Simulation summary

## CaF2 (space group C2/m)
r²SCAN results
magnetic moment: 0.0 μB/atom

## RuV2O7 (space group Pa-3)
r2SCAN+rVV10 results
computed band gap: 0.0 eV

## triclinic AuFeS₄Sr₂ (space group P1̄)
r²SCAN results
formation energy: -1.4 eV/atom

## hexagonal Ge₃Pt₂ (space group P6₃/mmc)
PET-MAD, harmonic, on a structure that the potential relaxed and DFT didn't results
lowest optical phonon at Γ (negative if imaginary) by a learned potential: 22 cm⁻¹
highest phonon at Γ without the LO shift by a learned potential: 206 cm⁻¹
lowest phonon among the waves that double the cell (negative if imaginary) by a learned potential: 15 cm⁻¹
most imaginary phonon (negative, or 0 if there is none) by a learned potential: 0 cm⁻¹
top of the phonon spectrum by a learned potential: 229 cm⁻¹
mean phonon frequency by a learned potential: 133 cm⁻¹

## monoclinic CoMn₂O₅ (space group Cc)
r2SCAN+U results
volume: 10 Å³/atom

## cubic CoPd₇Sb₈Y₈ (space group F4̄3m)
r2SCAN+rVV10 results
formation energy: -1.2 eV/atom

## orthorhombic CrO₇ScTa (space group Fdd2)
r2SCAN+rVV10 results
formation energy: -2.7 eV/atom

## NiGe4 (space group P-3m1)
r²SCAN results
magnetic moment: 0.0 μB/atom

## triclinic Cu₂O₅Sn₂ (space group P1)
r2SCAN+rVV10 results
density: 6.81 g/cm³
energy above competing phases: 65 meV/atom
cohesive energy: 4.69 eV/atom
states at Fermi level: 0.04 per eV per atom

## trigonal Si₈Sr (space group P3̄m1)
r²SCAN results
shear modulus: 59 GPa
Young's modulus: 142 GPa

## monoclinic BaF₆LiRu (space group P2₁/c)
HSE results
computed band gap: 2.8 eV

## cubic CInLu₃ (space group Pm3̄m)
GGA-PBEsol results
density: 10.33 g/cm³
energy above competing phases: -184 meV/atom
states at Fermi level: 0.08 per eV per atom